Task: estimate the r2SCAN + Landauer transport result for Al at the Σ11 [1-10] symmetric tilt grain boundary with (113) boundary plane in fcc Cu (substitutional at Cu site, 3.14 solute atoms/nm²) (remark: this method missed its lab check on pure metals' clean boundaries; may not be converged).
Answer: solute contribution to the specific grain boundary resistance 0.0578 fΩ m², area-normalized resistance 0.123 fΩ m², average electron reflection coefficient 12.2 % and G/A (Landauer) 0.9955 ×10¹⁵ S/m²

Q: What does PBEsol + Landauer transport give for O impurity at the bcc Mo Σ9 (114)[1-10] symmetric tilt GB (interstitial, 4.75 solute atoms/nm²) (remark: the same calculation in r2SCAN missed its lab check on pure metals' clean boundaries)?
A: The solute contribution to the specific grain boundary resistance is 0.209 fΩ m², the area-normalized resistance is 1.05 fΩ m², the average electron reflection coefficient is 57.1 % and the G/A (Landauer) is 0.5434 ×10¹⁵ S/m².

Q: What does LAK + Landauer transport give for hydrogen occupying interstitial sites at the (110) twin boundary of MnP-structured NiSi (2.94 at/nm² of solute) (remark: the same calculation in r2SCAN missed its lab check on pure metals' clean boundaries)?
A: The solute contribution to the specific grain boundary resistance is 0.040 fΩ m², the area-normalized resistance is 1.22 fΩ m², the average electron reflection coefficient is 42.3 % and the G/A (Landauer) is 0.3458 ×10¹⁵ S/m².

Q: What does PBEsol + Landauer transport give for interstitial C at the 52.2° Σ75 asymmetric GB in bcc W with (3 -4 0)/(2 -11 10) planes (site ranked 1 of 135 by stability with a machine-learned interatomic potential (1 = most stable), 0.66 solute atoms/nm²) (remark: the same calculation in r2SCAN missed its lab check on pure metals' clean boundaries)?
A: The solute contribution to the specific grain boundary resistance is -0.013 fΩ m², the area-normalized resistance is 1.46 fΩ m², the mean electron reflection probability for incidence from the (3 -4 0) grain is 56.4 %, the mean electron reflection probability for incidence from the (2 -11 10) grain is 57.0 % and the G/A (Landauer) is 0.3871 ×10¹⁵ S/m².

Task: estimate the PBEsol + Landauer transport result for substitutional Al on Si sites at the Σ11 (113)[1-10] STGB in fluorite CoSi2 (2.13 at/nm² of solute) (remark: the same calculation in r2SCAN missed its lab check on pure metals' clean boundaries; may not be converged).
Answer: solute contribution to the specific grain boundary resistance -0.39 fΩ m², area-normalized resistance 1.48 fΩ m², average electron reflection coefficient 54.6 % and G/A (Landauer) 0.3678 ×10¹⁵ S/m²

Task: estimate the PBEsol + Landauer transport result for interstitial O at the asymmetric 31° grain boundary (-5 -3 4)/(-3 2 1) in θ-CuAl2 (site ranked 29 of 88 from the most stable by a learned potential, 0.91 solute atoms per nm²) (remark: the same calculation in r2SCAN missed its lab check on pure metals' clean boundaries).
Answer: solute contribution to the specific grain boundary resistance 0.039 fΩ m², area-normalized resistance 0.970 fΩ m², mean electron reflection probability for incidence from the (-5 -3 4) grain 49.5 %, mean electron reflection probability for incidence from the (-3 2 1) grain 47.9 % and G/A (Landauer) 0.5022 ×10¹⁵ S/m²

Task: estimate the LAK + Landauer transport result for the asymmetric 52.2° Σ75 (3 -4 0)/(2 -11 10) grain boundary of CsCl-type RuAl with interstitial oxygen (site ranked 66 of 127 by stability with a machine-learned interatomic potential (1 = most stable), 0.75 solute atoms/nm²) (remark: the same calculation in r2SCAN missed its lab check on pure metals' clean boundaries).
Answer: solute contribution to the specific grain boundary resistance 0.008 fΩ m², area-normalized resistance 1.42 fΩ m², mean electron reflection probability for incidence from the (3 -4 0) grain 65.7 %, mean electron reflection probability for incidence from the (2 -11 10) grain 65.9 % and G/A (Landauer) 0.4632 ×10¹⁵ S/m²

Q: What does r2SCAN + Landauer transport give for cobalt at a Σ7 (321)[-111] symmetrical tilt grain boundary in face-centered cubic rhodium (substitutional at Rh site, 3.7 solute atoms/nm²) (remark: this method missed its lab check on pure metals' clean boundaries; what a magnetic solute adds depends strongly on the functional; may not be converged)?
A: The solute contribution to the specific grain boundary resistance is -0.022 fΩ m², the area-normalized resistance is 0.481 fΩ m², the average electron reflection coefficient is 52.6 % and the G/A (Landauer) is 1.094 ×10¹⁵ S/m².

Q: What does LAK + Landauer transport give for Ti at the Σ11 [1-10] symmetric tilt grain boundary with (113) boundary plane in fcc Ir (substitutional at Ir site, 8.16 solute atoms/nm²) (remark: the same calculation in r2SCAN missed its lab check on pure metals' clean boundaries; the solute hardly binds there; the solute's site lies off the boundary plane; may not be converged)?
A: The solute contribution to the specific grain boundary resistance is 1.02 fΩ m², the area-normalized resistance is 1.32 fΩ m², the average electron reflection coefficient is 72.5 % and the G/A (Landauer) is 0.5506 ×10¹⁵ S/m².

Q: What does r2SCAN + Landauer transport give for Mn substituting for Ni at the Σ3 (111)[1-10] symmetric tilt grain boundary in CsCl-type NiAl (7.04 solute atoms per nm²) (remark: this method missed its lab check on pure metals' clean boundaries; what a magnetic solute adds depends strongly on the functional; may not be converged)?
A: The solute contribution to the specific grain boundary resistance is 0.752 fΩ m², the area-normalized resistance is 1.45 fΩ m², the average electron reflection coefficient is 61.1 % and the G/A (Landauer) is 0.4207 ×10¹⁵ S/m².

Q: What does PBEsol + Landauer transport give for the Sn-on-Si substitutional defect at a C11b MoSi2 (112)/[1-10] symmetric tilt boundary (1.22 at/nm² of solute) (remark: the same calculation in r2SCAN missed its lab check on pure metals' clean boundaries; may not be converged; sensitive to the cell, as the crystal has few channels)?
A: The solute contribution to the specific grain boundary resistance is -4.1 fΩ m², the area-normalized resistance is 9.62 fΩ m², the average electron reflection coefficient is 58.1 % and the G/A (Landauer) is 0.06042 ×10¹⁵ S/m².

Task: estimate the PBEsol + Landauer transport result for Si at the (11-22)[1-100] symmetric tilt boundary in hexagonal close-packed Ru (substitutional at Ru site, 4.23 solute atoms/nm²) (remark: the same calculation in r2SCAN missed its lab check on pure metals' clean boundaries; may not be converged).
Answer: solute contribution to the specific grain boundary resistance 0.34 fΩ m², area-normalized resistance 0.734 fΩ m², average electron reflection coefficient 55.1 % and G/A (Landauer) 0.7504 ×10¹⁵ S/m²

Q: What does r2SCAN + Landauer transport give for the C interstitial at a (011) twin boundary in C54-phase TiSi2 (0.88 solute atoms nm⁻², cell setting with a shortest and c longest) (remark: this method missed its lab check on pure metals' clean boundaries)?
A: The solute contribution to the specific grain boundary resistance is 0.334 fΩ m², the area-normalized resistance is 1.16 fΩ m², the average electron reflection coefficient is 41.5 % and the G/A (Landauer) is 0.3581 ×10¹⁵ S/m².

Task: estimate the PBEsol + Landauer transport result for L12 Al3Sc Σ5 (310)[001] STGB containing Cu substituted for Al (1.89 at/nm² of solute) (remark: the same calculation in r2SCAN missed its lab check on pure metals' clean boundaries; may not be converged).
Answer: solute contribution to the specific grain boundary resistance 0.12 fΩ m², area-normalized resistance 1.88 fΩ m², average electron reflection coefficient 52.2 % and G/A (Landauer) 0.2776 ×10¹⁵ S/m²